Computed values

1. Y3Pd [Pnma], (100) surface, 7.0 Å film: GGA-PBEsol ⟨dNN⟩ 2.782 Å, slab thickness between the outermost nuclei 5.878 Å, minimum nearest-neighbour distance 2.724 Å
2. millerite (NiS) [R3m], (11-20) face, 14.1 Å film: r2SCAN meta-GGA ⟨dNN⟩ 2.208 Å, slab thickness between the outermost nuclei 12.95 Å, minimum nearest-neighbour distance 2.166 Å
3. (010)-oriented BaPd2SnSb surface [P2_1/m], 4.7 Å film: r2SCAN meta-GGA ⟨dNN⟩ 2.754 Å, slab thickness between the outermost nuclei 2.830 Å, minimum nearest-neighbour distance 2.651 Å
4. (010)-oriented CsZnAs surface [C2/m], 6.3 Å film: HSE06 hybrid DFT ⟨dNN⟩ 2.722 Å, slab thickness between the outermost nuclei 4.649 Å, minimum nearest-neighbour distance 2.325 Å
5. (100)-oriented VNi5 surface [Cmmm], 5.2 Å film: r2SCAN meta-GGA ⟨dNN⟩ 2.405 Å, slab thickness between the outermost nuclei 3.518 Å, minimum nearest-neighbour distance 2.372 Å
6. Sc4AsTe3 [I4/mmm], (100) surface, 14.2 Å film: r2SCAN meta-GGA ⟨dNN⟩ 2.764 Å, slab thickness between the outermost nuclei 12.18 Å, minimum nearest-neighbour distance 2.608 Å
7. (11-20)-oriented Sc4PtNi3 surface [R-3m], 4.5 Å film: r2SCAN meta-GGA ⟨dNN⟩ 2.502 Å, slab thickness between the outermost nuclei 2.386 Å, minimum nearest-neighbour distance 2.479 Å
8. (110)-oriented Sc2RuBi surface [P4/mmm], 6.9 Å film: r2SCAN meta-GGA ⟨dNN⟩ 2.840 Å, slab thickness between the outermost nuclei 4.879 Å, minimum nearest-neighbour distance 2.583 Å